{"formula": "polar orthorhombic (Pca21) HfO2 with Pb on 9.38% of the cation sites and compensating vacancies on 4.69% of the O sites", "case": "stress-free, one quasi-random Hf29Pb3O61 cell, uniform polarization reversal with oxygen crossing the cation planes, through Pbcm", "xc": "r2SCAN+rVV10", "remark": "this method missed its lab check; real films switch at far lower fields", "intrinsic coercive field from the maximum slope of the switching path, forward [MV/cm]": 16.1, "E_c,int from the path's maximum slope, backward direction [MV/cm]": 17.6}
{"formula": "polar Pca2₁ phase of Hf₀.₅Zr₀.₅O₂ with 6.25 cat.% Si", "case": "biaxially strained (0%) (111) film, single Hf₁₅Zr₁₅Si₂O₆₄ SQS, coherent polarization reversal by exchange of the polar and nonpolar spacer layers", "xc": "r2SCAN+rVV10", "remark": "this method missed its lab check; another path to the same state is lower; real films switch at far lower fields", "intrinsic coercive field from the maximum slope of the switching path, forward [MV/cm]": 8.2, "E_c,int from the path's maximum slope, backward direction [MV/cm]": 9.5}
{"formula": "polar orthorhombic (Pca21) Hf0.5Zr0.5O2 with Ca on 3.12% of the cation sites and compensating vacancies on 1.56% of the O sites", "case": "(001) film at 0% biaxial strain, one quasi-random Zr16Hf15CaO63 cell, uniform polarization reversal through the tetragonal structure", "xc": "DFT (r2SCAN)", "remark": "the same calculation in r2SCAN+rVV10 missed its lab check; real films switch at far lower fields", "intrinsic coercive field from the maximum slope of the switching path, forward [MV/cm]": 10.4, "E_c,int from the path's maximum slope, backward direction [MV/cm]": 8.6}
{"formula": "ferroelectric orthorhombic (Pca2_1) Hf₀.₅Zr₀.₅O₂ with 3.12% uncompensated oxygen vacancies (per O site)", "case": "zero stress, one Hf₁₆Zr₁₆O₆₂ SQS supercell, coherent switching path through the t-phase", "xc": "DFT (LDA)", "remark": "the same calculation in r2SCAN+rVV10 missed its lab check; real films switch at far lower fields", "intrinsic coercive field from the maximum slope of the switching path, forward [MV/cm]": 15.2, "E_c,int from the path's maximum slope, backward direction [MV/cm]": 15.2}
{"formula": "gallium- and scandium-doped Pca2_1 ZrO₂ with the two dopants on 3.12% and 3.12% of the cation sites respectively and 1.56% of the O sites vacant for charge compensation", "case": "zero stress, one Zr₃₀GaScO₆₃ SQS supercell, coherent switching path through the t-phase", "xc": "DFT (r2SCAN)", "remark": "the same calculation in r2SCAN+rVV10 missed its lab check; real films switch at far lower fields", "intrinsic coercive field from the maximum slope of the switching path, forward [MV/cm]": 6.8, "E_c,int from the path's maximum slope, backward direction [MV/cm]": 3.9}
{"formula": "polar Pca2₁ phase of ZrO₂ with 3.12 cat.% Ti", "case": "no applied stress, Zr₃₁TiO₆₄ quasirandom supercell (one configuration), homogeneous reversal via polar-spacer layer interchange", "xc": "r2SCAN+rVV10", "remark": "this method missed its lab check; another path to the same state is lower; real films switch at far lower fields", "intrinsic coercive field from the maximum slope of the switching path, forward [MV/cm]": 15.3, "E_c,int from the path's maximum slope, backward direction [MV/cm]": 15.3}
{"formula": "wurtzite AlN doped with Sc (16.7% of all cation sites), with the dopants filling adjacent c-planes in sequence", "case": "zero stress, Al₄₀Sc₈N₄₈ supercell, homogeneous polarization switching via the layered hexagonal phase", "xc": "DFT-PBEsol", "remark": "the same calculation in r2SCAN+rVV10 missed its lab check; real films switch at far lower fields", "intrinsic coercive field from the maximum slope of the switching path, forward [MV/cm]": 20.3, "E_c,int from the path's maximum slope, backward direction [MV/cm]": 20.2}
{"formula": "Gd-substituted polar orthorhombic Hf₀.₅Zr₀.₅O₂ with Gd on 6.25% of cation sites and 1.56% of the O sites vacant to compensate it", "case": "(111) film with ε_xx = ε_yy = 0% in the film plane, one Hf₁₅Zr₁₅Gd₂O₆₃ SQS supercell, all polar units switched together via the tetragonal phase", "xc": "DFT (LDA)", "remark": "the same calculation in r2SCAN+rVV10 missed its lab check; real films switch at far lower fields", "intrinsic coercive field from the maximum slope of the switching path, forward [MV/cm]": 9.5, "E_c,int from the path's maximum slope, backward direction [MV/cm]": 8.1}
{"formula": "scandium-doped wurtzite GaN (29.2% of cation sites)", "case": "unstressed, one Ga₃₄Sc₁₄N₄₈ SQS, uniform polarity inversion across the flat-layer hexagonal state", "xc": "DFT-PBEsol", "remark": "the same calculation in r2SCAN+rVV10 missed its lab check; real films switch at far lower fields", "intrinsic coercive field from the maximum slope of the switching path, forward [MV/cm]": 21.1, "E_c,int from the path's maximum slope, backward direction [MV/cm]": 21.1}
{"formula": "wurtzite ZnO with Mg on 33.3% of the cation sites", "case": "(0001) film at -2% biaxial strain, one quasi-random Zn32Mg16O48 cell, uniform polarization reversal through the layered hexagonal structure", "xc": "r2SCAN+rVV10", "remark": "this method missed its lab check; real films switch at far lower fields", "intrinsic coercive field from the maximum slope of the switching path, forward [MV/cm]": 35.6, "E_c,int from the path's maximum slope, backward direction [MV/cm]": 35.1}
{"formula": "polar Pca2₁ phase of HfO₂ with 3.12 cat.% Ti", "case": "zero stress, one Hf₃₁TiO₆₄ SQS supercell, coherent switching path through the t-phase", "xc": "DFT (r2SCAN)", "remark": "the same calculation in r2SCAN+rVV10 missed its lab check; real films switch at far lower fields", "intrinsic coercive field from the maximum slope of the switching path, forward [MV/cm]": 17.7, "E_c,int from the path's maximum slope, backward direction [MV/cm]": 17.8}
{"formula": "lanthanum- and scandium-doped Pca2_1 HfO₂ with the two dopants on 6.25% and 6.25% of the cation sites respectively and 3.12% of the O sites vacant for charge compensation", "case": "σ = 0, Hf₂₈La₂Sc₂O₆₂ SQS (one configuration), homogeneous P reversal through Pbcm, O anions traversing the metal planes", "xc": "DFT-PBEsol", "remark": "the same calculation in r2SCAN+rVV10 missed its lab check; real films switch at far lower fields", "intrinsic coercive field from the maximum slope of the switching path, forward [MV/cm]": 17.9, "E_c,int from the path's maximum slope, backward direction [MV/cm]": 17.7}
{"formula": "ferroelectric orthorhombic (Pca2_1) Hf₀.₅Zr₀.₅O₂ with 1.56% uncompensated oxygen vacancies (per O site)", "case": "zero stress, one Hf₁₆Zr₁₆O₆₃ SQS supercell, coherent switching path through the t-phase", "xc": "r2SCAN+rVV10", "remark": "this method missed its lab check; real films switch at far lower fields", "intrinsic coercive field from the maximum slope of the switching path, forward [MV/cm]": 14.6, "E_c,int from the path's maximum slope, backward direction [MV/cm]": 14.3}
{"formula": "neodymium-doped wurtzite AlN (16.7% of cation sites)", "case": "unstressed, one Al₄₀Nd₈N₄₈ SQS, uniform polarity inversion across the flat-layer hexagonal state", "xc": "DFT-PBEsol", "remark": "the same calculation in r2SCAN+rVV10 missed its lab check; real films switch at far lower fields", "intrinsic coercive field from the maximum slope of the switching path, forward [MV/cm]": 31.5, "E_c,int from the path's maximum slope, backward direction [MV/cm]": 28.2}
{"formula": "wurtzite GaN doped with Sc (33.3% of all cation sites), with the dopants filling adjacent c-planes in sequence", "case": "zero stress, Ga₃₂Sc₁₆N₄₈ supercell, homogeneous polarization switching via the layered hexagonal phase", "xc": "DFT-PBEsol", "remark": "the same calculation in r2SCAN+rVV10 missed its lab check; real films switch at far lower fields", "intrinsic coercive field from the maximum slope of the switching path, forward [MV/cm]": 25.8, "E_c,int from the path's maximum slope, backward direction [MV/cm]": 23.5}
{"formula": "polar Pca2₁ phase of HfO₂ with 6.25 cat.% Ti", "case": "(001)-oriented film at -1% epitaxial strain, biaxial, one Hf₃₀Ti₂O₆₄ special quasirandom structure, uniform switching through the Pbcm phase, oxygen ions passing through the cation planes", "xc": "DFT (LDA)", "remark": "the same calculation in r2SCAN+rVV10 missed its lab check; real films switch at far lower fields", "intrinsic coercive field from the maximum slope of the switching path, forward [MV/cm]": 20.0, "E_c,int from the path's maximum slope, backward direction [MV/cm]": 19.6}
{"formula": "aluminum- and gadolinium-doped Pca2_1 ZrO₂ with the two dopants on 3.12% and 3.12% of the cation sites respectively and 1.56% of the O sites vacant for charge compensation", "case": "no applied stress, Zr₃₀AlGdO₆₃ quasirandom supercell (one configuration), homogeneous reversal via polar-spacer layer interchange", "xc": "r2SCAN+rVV10", "remark": "this method missed its lab check; real films switch at far lower fields", "intrinsic coercive field from the maximum slope of the switching path, forward [MV/cm]": 6.7, "E_c,int from the path's maximum slope, backward direction [MV/cm]": 4.9}
{"formula": "In-substituted polar orthorhombic ZrO₂ with In on 6.25% of cation sites and 1.56% of the O sites vacant to compensate it", "case": "zero stress, one Zr₃₀In₂O₆₃ SQS supercell, coherent switching path through the t-phase", "xc": "DFT (r2SCAN)", "remark": "the same calculation in r2SCAN+rVV10 missed its lab check; real films switch at far lower fields", "intrinsic coercive field from the maximum slope of the switching path, forward [MV/cm]": 7.8, "E_c,int from the path's maximum slope, backward direction [MV/cm]": 8.6}
{"formula": "wurtzite Al0.75Sc0.25N with Y on 4.17% of the cation sites", "case": "stress-free, one quasi-random Al34Sc12Y2N48 cell, uniform polarization reversal through the layered hexagonal structure", "xc": "DFT (r2SCAN)", "remark": "the same calculation in r2SCAN+rVV10 missed its lab check; real films switch at far lower fields", "intrinsic coercive field from the maximum slope of the switching path, forward [MV/cm]": 19.0, "E_c,int from the path's maximum slope, backward direction [MV/cm]": 18.2}
{"formula": "wurtzite Al0.83Sc0.17N with In on 2.08% of the cation sites", "case": "stress-free, one quasi-random Al39Sc8InN48 cell, uniform polarization reversal through the layered hexagonal structure", "xc": "DFT (r2SCAN)", "remark": "the same calculation in r2SCAN+rVV10 missed its lab check; real films switch at far lower fields", "intrinsic coercive field from the maximum slope of the switching path, forward [MV/cm]": 23.1, "E_c,int from the path's maximum slope, backward direction [MV/cm]": 23.2}
{"formula": "lutetium-doped wurtzite AlN (16.7% of cation sites)", "case": "film orientation (0001), biaxial strain +1%, one Al₄₀Lu₈N₄₈ SQS, switching path: uniform, via layered hexagonal", "xc": "DFT (r2SCAN)", "remark": "the same calculation in r2SCAN+rVV10 missed its lab check; real films switch at far lower fields", "intrinsic coercive field from the maximum slope of the switching path, forward [MV/cm]": 28.7, "E_c,int from the path's maximum slope, backward direction [MV/cm]": 28.7}
{"formula": "lanthanum- and scandium-doped Pca2_1 HfO₂ with the two dopants on 3.12% and 3.12% of the cation sites respectively and 1.56% of the O sites vacant for charge compensation", "case": "zero stress, one Hf₃₀LaScO₆₃ SQS supercell, coherent switching path through the t-phase", "xc": "r2SCAN+rVV10", "remark": "this method missed its lab check; the tetragonal structure is distorted; real films switch at far lower fields", "intrinsic coercive field from the maximum slope of the switching path, forward [MV/cm]": 18.3, "E_c,int from the path's maximum slope, backward direction [MV/cm]": 13.8}
{"formula": "polar orthorhombic (Pca2_1) HfO₂, Ca on 3.12% of cation sites, compensating O vacancies on 1.56% of O sites, uncompensated O vacancies on 1.56% of O sites", "case": "no applied stress, Hf₃₁CaO₆₂ quasirandom supercell (one configuration), homogeneous reversal via polar-spacer layer interchange", "xc": "DFT (LDA)", "remark": "the same calculation in r2SCAN+rVV10 missed its lab check; real films switch at far lower fields", "intrinsic coercive field from the maximum slope of the switching path, forward [MV/cm]": 14.4, "E_c,int from the path's maximum slope, backward direction [MV/cm]": 10.5}
{"formula": "Hf₀.₅Zr₀.₅O₂ in the polar orthorhombic Pca2_1 phase", "case": "(111) film with ε_xx = ε_yy = -2% in the film plane, one Hf₁₆Zr₁₆O₆₄ SQS supercell, all polar units switched together via the tetragonal phase", "xc": "r2SCAN+rVV10", "remark": "this method missed its lab check; real films switch at far lower fields", "intrinsic coercive field from the maximum slope of the switching path, forward [MV/cm]": 11.9, "E_c,int from the path's maximum slope, backward direction [MV/cm]": 12.7}
{"formula": "Sc-substituted polar orthorhombic ZrO₂ with Sc on 6.25% of cation sites and 1.56% of the O sites vacant to compensate it", "case": "(001)-oriented film at -1% epitaxial strain, biaxial, one Zr₃₀Sc₂O₆₃ special quasirandom structure, uniform switching through the Pbcm phase, oxygen ions passing through the cation planes", "xc": "DFT (r2SCAN)", "remark": "the same calculation in r2SCAN+rVV10 missed its lab check; real films switch at far lower fields", "intrinsic coercive field from the maximum slope of the switching path, forward [MV/cm]": 15.6, "E_c,int from the path's maximum slope, backward direction [MV/cm]": 15.4}
{"formula": "yttrium-doped wurtzite GaN (8.33% of cation sites)", "case": "film orientation (0001), biaxial strain -1%, one Ga₄₄Y₄N₄₈ SQS, switching path: uniform, via layered hexagonal", "xc": "DFT (LDA)", "remark": "the same calculation in r2SCAN+rVV10 missed its lab check; real films switch at far lower fields", "intrinsic coercive field from the maximum slope of the switching path, forward [MV/cm]": 45.5, "E_c,int from the path's maximum slope, backward direction [MV/cm]": 45.5}
{"formula": "polar Pca2₁ phase of ZrO₂ with 18.8 cat.% Ti", "case": "zero stress, one Zr₂₆Ti₆O₆₄ SQS supercell, coherent switching path through the t-phase", "xc": "r2SCAN+rVV10", "remark": "this method missed its lab check; real films switch at far lower fields", "intrinsic coercive field from the maximum slope of the switching path, forward [MV/cm]": 8.2, "E_c,int from the path's maximum slope, backward direction [MV/cm]": 7.6}
{"formula": "polar Pca2₁ phase of Hf₀.₅Zr₀.₅O₂ with 6.25 cat.% Ti", "case": "no applied stress, Hf₁₅Zr₁₅Ti₂O₆₄ quasirandom supercell (one configuration), homogeneous reversal via polar-spacer layer interchange", "xc": "DFT-PBEsol", "remark": "the same calculation in r2SCAN+rVV10 missed its lab check; another path to the same state is lower; real films switch at far lower fields", "intrinsic coercive field from the maximum slope of the switching path, forward [MV/cm]": 13.3, "E_c,int from the path's maximum slope, backward direction [MV/cm]": 13.6}
{"formula": "polar orthorhombic (Pca21) HfO2", "case": "(111) film at -3% biaxial strain, uniform polarization reversal with the polar and spacer layers swapping roles", "xc": "DFT (LDA)", "remark": "the same calculation in r2SCAN+rVV10 missed its lab check; real films switch at far lower fields", "intrinsic coercive field from the maximum slope of the switching path, forward [MV/cm]": 12.9, "E_c,int from the path's maximum slope, backward direction [MV/cm]": 12.9}
{"formula": "lanthanum- and yttrium-doped Pca2_1 Hf₀.₅Zr₀.₅O₂ with the two dopants on 3.12% and 3.12% of the cation sites respectively and 1.56% of the O sites vacant for charge compensation", "case": "σ = 0, Hf₁₅Zr₁₅LaYO₆₃ SQS (one configuration), homogeneous P reversal through Pbcm, O anions traversing the metal planes", "xc": "DFT (r2SCAN)", "remark": "the same calculation in r2SCAN+rVV10 missed its lab check; real films switch at far lower fields", "intrinsic coercive field from the maximum slope of the switching path, forward [MV/cm]": 17.1, "E_c,int from the path's maximum slope, backward direction [MV/cm]": 17.2}
{"formula": "Pca21 La:ZrO₂ (6.25% La on the cation sublattice, 1.56% compensating V_O on the O sublattice, dopants filling adjacent (001) cation planes in sequence)", "case": "Zr₃₀La₂O₆₃ cell at zero stress, coherent polarization reversal via the tetragonal structure", "xc": "r2SCAN+rVV10", "remark": "this method missed its lab check; real films switch at far lower fields", "intrinsic coercive field from the maximum slope of the switching path, forward [MV/cm]": 11.3, "E_c,int from the path's maximum slope, backward direction [MV/cm]": 6.0}
{"formula": "polar orthorhombic (Pca21) HfO2 with Ti on 25% of the cation sites", "case": "stress-free, one quasi-random Hf24Ti8O64 cell, uniform polarization reversal with the polar and spacer layers swapping roles", "xc": "DFT (LDA)", "remark": "the same calculation in r2SCAN+rVV10 missed its lab check; real films switch at far lower fields", "intrinsic coercive field from the maximum slope of the switching path, forward [MV/cm]": 10.2, "E_c,int from the path's maximum slope, backward direction [MV/cm]": 11.1}